Calculated properties

rev-vdW-DF2 run on tetragonal CHN, at 4 GPa finished: electron effective mass m* = 1.10 m_0
DFT-r2SCAN run on PbZn4Te5 (I-4m2) finished: electron effective mass m* = 0.30 m_0
rVV10 run on C₃Cl₃BrN₂S₃ (P2₁/m) finished: electron effective mass m* = 3.04 m_0
TASK run on Mg₈SeTe₇ (Fmm2), -1.5% biaxial strain in the (100) plane finished: electron effective mass m* = 0.36 m_0
DFT-PBEsol run on Cd6S5Se (R3m), at 0.5 GPa finished: electron effective mass m* = 0.10 m_0
mBJ run on ZrTiO₄ (C2/m) (remark: doubtful) finished: electron effective mass m* = 2.14 m_0
r2SCAN+rVV10 run on BaB2F8 (P-3m1) finished: electron effective mass m* = 0.93 m_0
DFT-PBEsol run on AgPO3 (R-3) finished: electron effective mass m* = 0.39 m_0
DFT-r2SCAN run on barium titanium selenide (BaTiSe₃) (P3m1) finished: electron effective mass m* = 0.94 m_0
DFT (LDA) run on SiS2-type beryllium chloride finished: electron effective mass m* = 0.37 m_0
GLLB-SC run on C8H6Se2 (P21/c), at 3 GPa (remark: doubtful) finished: electron effective mass m* = 1.67 m_0
DFT-HSE06 run on Cd₃GeS₃Te (Amm2), -1.5% biaxial strain in the (001) plane finished: electron effective mass m* = 0.40 m_0